PBE+D3 run on (11-20) ordered Mg0.5Zn0.5Se surface [R3m], d_slab = 6.2 Å finished: ionization potential = 5.69 eV
r2SCAN meta-GGA run on beta-HgS [F-43m], (110) surface, 12.5 Å film finished: ionization potential = 5.76 eV [experiment: HgS (phase not stated): ionisation energy = 5.9 eV (photoelectric threshold)]
r2SCAN meta-GGA run on Ge3Bi3SbAs2Se12, nanosheet (remark: doubtful) finished: ionization potential = 4.94 eV
r2SCAN meta-GGA run on (11-20) MgS2 surface [R-3m], d_slab = 10.0 Å finished: ionization potential = 5.19 eV
PW91 run on zirconium diselenide (ZrSe2), nanosheet finished: ionization potential = 5.57 eV
r2SCAN+rVV10 run on GeSb2Se4, nanosheet (remark: doubtful) finished: ionization potential = 4.92 eV
r2SCAN meta-GGA run on (11-20) Al2CS surface [R3m], d_slab = 6.9 Å finished: ionization potential = 4.91 eV
DFT (PBE) run on K4HgP2 [R-3m], (11-20) surface, 5.6 Å film finished: ionization potential = 2.10 eV
DFT (PBEsol) run on tungsten disulfide (WS2), neutral sulfur vacancy in a sheet, calculated in a cell of 36 atoms finished: ionization potential = 5.71 eV
DFT (PBE) run on PtPdTeSeS2, nanosheet (remark: doubtful) finished: ionization potential = 4.94 eV
DFT-LDA run on rock-salt SrS [Fm-3m], (001) surface, 8.9 Å film finished: ionization potential = 4.72 eV
PBE+D3(BJ) run on (11-20) wurtzite boron phosphide surface, d_slab = 9.5 Å finished: ionization potential = 5.49 eV
DFT (PBEsol) run on (010) CoNaF4 surface [Cmmm], d_slab = 3.6 Å finished: ionization potential = 6.74 eV
r2SCAN+D3(BJ) run on WAsBr [P6_3mc], nanosheet, number of layers: 1 (remark: doubtful) finished: ionization potential = 6.10 eV
DFT (PBE) run on zinc germanium nitride (ZnGeN2) [R3m], (11-20) face, d_slab = 8.1 Å finished: ionization potential = 5.48 eV
DFT-LDA run on (100) ordered Ge0.5Si0.5O2 surface [P-42_1m], d_slab = 8.7 Å finished: ionization potential = 8.48 eV
HSE06+D3(BJ) run on (11-20) ordered In0.25Ga0.5Al0.25Sb surface [P3m1], d_slab = 8.8 Å finished: ionization potential = 5.22 eV
HSE06@PBE run on 2H-tungsten ditelluride, nanosheet, thickness of 3 layers finished: ionization potential = 4.74 eV
DFT (PBEsol) run on yttrium orthoaluminate (YAlO3) [R-3c], (11-20) face, d_slab = 5.3 Å finished: ionization potential = 6.39 eV
DFT (PBEsol) run on (11-20) ordered Sc0.5Ga0.5N surface [P3m1], d_slab = 6.7 Å finished: ionization potential = 4.48 eV
HSE06 hybrid DFT run on sodium hydrosulfide (NaHS) [P2_1/m], (001) face, d_slab = 11.6 Å finished: ionization potential = 5.94 eV
DFT (PBEsol) run on (111) cubic calcium fluoride surface, d_slab = 6.2 Å finished: ionization potential = 8.06 eV [experiment: CaF2 (Fm-3m): ionisation energy = 11.96 eV (printed as work function, counted from valence band top)]
revPBE+D3(BJ) run on (11-20) AlGaInAs3 surface [P3m1], d_slab = 4.2 Å finished: ionization potential = 5.24 eV
r2SCAN meta-GGA run on (100) bronze-phase titanium dioxide surface, d_slab = 11.5 Å finished: ionization potential = 7.82 eV [experiment: TiO2 (phase not stated): ionisation energy = 7.3 eV]